Computed values

Task: estimate the r2SCAN result for Zr3Ti13 (Amm2).
Answer: colour CIELAB (L*) 83, colour CIELAB (a*) 1, colour CIELAB (b*) 3 and colour CIELAB (C*) 3

Q: What does r²SCAN+U give for Mn12O17F7 (P1)?
A: The magnetisation is 1.37 T and the spin polarisation at Fermi level is 100 %.

Q: What does r²SCAN+rVV10 give for C18H20MnN4O8 (P-1)?
A: The formation energy is -0.4 eV/atom.

Task: estimate the HSE06 result for MgFeSi2O6 (C2/c).
Answer: calculated band gap 3.5 eV

Task: estimate the r2SCAN result for Nb2Ga3Ge (C2/m).
Answer: mean interband ε2 from 800 to 2500 nm 39

Q: What does r2SCAN give for TiVAs (Pnma)?
A: The interband ε2 (0.5 eV) is 76, the interband ε2 (0.75 eV) is 51, the interband ε2 (1 eV) is 36, the interband ε2 (1.25 eV) is 31, the interband ε2 (1.5 eV) is 28 and the interband ε2 (2 eV) is 22.

Task: estimate the r2SCAN result for Pu2O2Se (P-3m1).
Answer: magnetic moment 2.0 μB/atom

Task: estimate the r2SCAN result for La2Ag5Al3 (P-4m2).
Answer: permittivity at 633 nm (ε1) -11 and permittivity at 633 nm (ε2) 16

Q: What does r2SCAN give for NiCu3 (P4/mmm)?
A: The formation energy is 0.0 eV/atom.

Task: estimate the r2SCAN result for Zr5GeSb2 (I4/mcm).
Answer: states at Fermi level with spin-orbit coupling 0.59 per eV per atom

Q: What does r2SCAN give for Ba5Ga6 (Cmmm)?
A: The resistivity times mean free path along worst axis is 408 ×10⁻¹⁶ Ω m².

Task: estimate the r2SCAN result for ScAg5Zn6 (Immm).
Answer: states at the Fermi level per eV per atom of its element (Sc 3d) 1.13, states at the Fermi level per eV per atom of its element (Ag 4d) 0.050 and states at the Fermi level per eV per atom of its element (Zn 3d) 0.006

Task: estimate the r²SCAN+rVV10 result for Tl2MnGeTe4 (I-42m).
Answer: largest spin moment within a sphere 4.37 μB

Q: What does r2SCAN give for MgNi4Zn8 (I4/mmm)?
A: The interband ε2 (3 eV) is 19 and the interband ε2 (5 eV) is 5.3.

Task: estimate the r²SCAN+rVV10 result for Cs2RbTlI4 (P2/m).
Answer: electron effective mass 0.61 m_e

Q: What does r²SCAN + SOC give for LiTlHfF6 (P-31c)?
A: The valence spin splitting is 0.00 meV, the valence spin splitting coefficient α is 0.00 eV Å, the conduction spin splitting is 0.00 meV and the conduction spin splitting coefficient α is 0.00 eV Å.

Task: estimate the r2SCAN result for PdAu2Sn4 (C2/m).
Answer: states at the Fermi level per eV per atom of its element (Pd 4d) 0.14, states at the Fermi level per eV per atom of its element (Au 5d) 0.078, states at the Fermi level per eV per atom of its element (Sn 5s) 0.068 and states at the Fermi level per eV per atom of its element (Sn 5p) 0.39

Task: estimate the HSE06 result for FeGaIrO6 (P-31c).
Answer: calculated band gap 1.2 eV

Task: estimate the r2SCAN result for Na3ScAl2Se6 (C2/m).
Answer: electron mass (along a) 0.56 m_e, electron mass (along b) 0.61 m_e and electron mass (normal to the ab plane) 22 m_e

Q: What does r²SCAN+U+rVV10 shifted to the HSE06 gap give for MnSn2I6 (P-31m)?
A: The refractive index at 589 nm (across c) is 2.78 and the refractive index at 589 nm (along c) is 2.61.

Q: What does r2SCAN give for Sr2AgHfS5 (Cmc21)?
A: The elastic constant (C11) is 115 GPa, the elastic constant (C12) is 32.3 GPa, the elastic constant (C13) is 34.6 GPa, the elastic constant (C22) is 62.7 GPa, the elastic constant (C23) is 39.2 GPa and the elastic constant (C33) is 79.6 GPa.

Task: estimate the HSE06 result for ZnWO4 (P21/c).
Answer: calculated least direct gap 2.03 eV, calculated band gap with spin-orbit coupling 2.03 eV and calculated least direct gap with spin-orbit coupling 2.03 eV

Q: What does r2SCAN give for BaIrGa3 (Imma)?
A: The unscreened plasma energy of free electrons is 1.88 eV, the least unscreened plasma energy over polarisations is 1.82 eV, the lowest plasmon is 12.40 eV, the sunlight absorbed by an opaque piece is 49 %, the daylight through a 10 nm film is 21 % and the width of hyperbolic range is 0.00 eV.

Task: estimate the r2SCAN result for La2CoCuZn (P21/m).
Answer: nearest neighbours (Co–Zn) 2.49 Å, nearest neighbours (Cu–Zn) 2.56 Å and nearest neighbours (La–Co) 2.74 Å